First-principles data

FeCoPt2 (P4/mmm) by DFT (r2SCAN) -> net moment 1.50 μB per atom
Al3Si2P3 (R3m) by DFT (r2SCAN) -> net moment 0.00 μB per atom
Ni5Al3 intermetallic (Cmmm) by DFT (r2SCAN) -> net moment 0.00 μB per atom
calcium zinc nitride Ca2ZnN2 (I4/mmm) by DFT (r2SCAN) -> net moment 0.00 μB per atom
bismuth indium oxide BiInO2 (R-3m) by r2SCAN+rVV10 -> net moment 0.00 μB per atom
wurtzite CoO (P63mc) by r2SCAN+U -> net moment 0.00 μB per atom
ternary skutterudite Ge3Ir2S3 by r2SCAN+rVV10 -> net moment 0.00 μB per atom
Ca2Mg2As2O (I4/mmm) by r2SCAN+rVV10 -> net moment 0.00 μB per atom